First-principles data

formula; space group; case; theory; remark; result
SrLaAsS; R3m, rhombohedral; -; DFT-PBEsol; -; electron effective mass 0.30 electron masses
(10-11)-oriented SrMg2Cu2Sn2 surface; R-3m, rhombohedral; thickness t = 11.5 Å; hybrid DFT (HSE06); doubtful: it includes the strain energy of another functional's geometry; surface energy 1.18 J/m²
LaZn5Ga7; C2, monoclinic; neutral Zn monovacancy (next to 6 Ga and 4 Zn), 26 atoms/cell; DFT (LDA); -; density of states within about 0.4 eV of the Fermi level 0.347 states/eV per atom
Ba2Sc2O5; Cm; F substituting for O (4-fold site), 1 in 20; hybrid DFT (HSE06); -; "net spin moment of the cell 1 μB; largest spin moment on one atom 0.059 μB"
(11-20)-oriented ordered Nb2CSi0.5Ge0.5 surface; P-6m2, hexagonal; thickness t = 8.0 Å; DFT-PBEsol; -; density of states within about 0.2 eV of the Fermi level 0.524 states/eV per atom
Pt2NiCuAl6; P3m1; -; DFT-PBEsol; -; density of states within about 0.4 eV of the Fermi level 0.210 states/eV per atom
Zr2Au2In; P42/mnm; -; SOGGA11; -; density of states within about 0.4 eV of the Fermi level 0.592 states/eV per atom
Tl2ZrBr6; C2/m, monoclinic; Pb-for-Tl substitution, site fraction 1/8; MS1; doubtful: it includes the strain energy of another functional's geometry; substitution energy 1.50 eV
CaTi2O4; Cmcm, orthorhombic; Li-for-Ti substitution, site fraction 1/12; DFT (r2SCAN); -; "lattice constant a 3.048 Å; lattice constant b 9.708 Å; lattice constant c 10.03 Å; mean distance from the doped site to its 6 nearest neighbours 2.106 Å; change in volume per atom -0.774 %"
(11-20)-oriented Cs2PtF6 surface; P-3m1, trigonal; thickness t = 9.3 Å; TASK; -; ionization energy 6.24 eV
Ta7Mo; I4/mmm; -; SevenNet-0 (machine-learned potential); -; formation energy -0.08 eV per atom
ordered PdNiGe0.5Si0.5; P4mm, tetragonal; neutral antisite Ge on the Pd sublattice (next to 4 Ge, 4 Ni, 4 Pd and 1 Si), vs. pure elements, 24 atoms/cell; DFT-PBEsol; -; formation energy 2.71 eV
Mg4Rh2Ag3; P-3m1, trigonal; neutral Rh monovacancy, vs. pure elements, 36 atoms/cell; hybrid DFT (HSE06); doubtful: it includes the strain energy of another functional's geometry; formation energy 1.39 eV
Ru5PdGa6; C2/m, monoclinic; Cd-for-Ga substitution (next to 6 Ga, 1 Pd and 7 Ru), site fraction 1/12; DFT (r2SCAN); -; density of states within about 0.4 eV of the Fermi level 0.669 states/eV per atom
Mo3VS5Se3; P3m1, trigonal; neutral Se monovacancy (site 2 of 3), 36 atoms/cell; rVV10; -; "density of states within about 0.4 eV of the Fermi level 0.199 states/eV per atom; spin polarisation near the Fermi level -23.26 %; net spin moment of the cell 2.49 μB; largest spin moment on one atom 0.755 μB"
(100)-oriented CaMgGe surface; Pnma, orthorhombic; thickness t = 18.5 Å; HSE03+SOC; -; electron affinity 1.89 eV
M'-type LuTaO4; -; Hf-for-Lu substitution, site fraction 1/4; GAM; -; "net spin moment of the cell 0.999 μB; largest spin moment on one atom 0.642 μB"
In7As2Sb5; P1, triclinic; S-for-As substitution (site 2 of 2), site fraction 1/4; r2SCAN+SOC; doubtful: it includes the strain energy of another functional's geometry; substitution energy -0.04 eV
ordered CuIn0.5Al0.5S2; I-42m, tetragonal; -; DFT-PBEsol; -; "calculated widest gap near the Fermi level 0.556 eV; calculated gap between filled and empty levels 0.556 eV"
Rh6CoNiAl8; I4/mmm, tetragonal; -; hybrid DFT (HSE06); doubtful: it includes the strain energy of another functional's geometry; formation energy -1.15 eV per atom
(10-10)-oriented PtNi3 surface; R-3m, rhombohedral; thickness t = 5.3 Å; DFT (r2SCAN); -; "density of states within about 0.2 eV of the Fermi level 0.863 states/eV per atom; spin polarisation near the Fermi level -61.78 %; largest spin moment on one atom 1.120 μB"
Ti8C6SbAs; P2/m; -; DFT-PBEsol; -; formation energy -0.86 eV per atom
YScIn6; P4/mmm, tetragonal; Cd-for-In substitution (next to 8 In and 4 Y), site fraction 1/24; DFT-PBEsol; -; density of states within about 0.4 eV of the Fermi level 0.425 states/eV per atom
InPd4Bi3; Imm2, orthorhombic; -; PET-MAD-S 1.6 (machine-learned potential); -; volume 22.0 Å³ per atom